Simulation summary

Q: What does DD-PBE0 on HSE06 geometries give for Ca on Al's site next to Sc on Al's site in wurtzite AlN (P63mc) (charge +1, spin 1, about Cs symmetry, nucleus: Al with 4 N at 1.85 to 1.91 Å, 1.91 Å from the atom with the most spin, mean of 2 alike)?
A: The ²⁷Al nuclear quadrupole coupling constant (NQCC) is 6.51 MHz and the net unpaired spin inside the atomic Voronoi polyhedron is -0.005 electrons.

Q: What does DD-PBE0 on HSE06 geometries give for S replacing O in α-aluminium oxide (R-3c) (charge +1, spin 1/2, about C2 symmetry, nucleus: Al with 5 O at 1.77 to 2.09 Å and 1 S at 2.28 Å, 2.28 Å from the atom with the most spin, mean of 2 alike) (remark: this charge is never the stable one)?
A: The ²⁷Al nuclear quadrupole coupling constant (NQCC) is -7.30 MHz and the net unpaired spin inside the atomic Voronoi polyhedron is 0.016 electrons.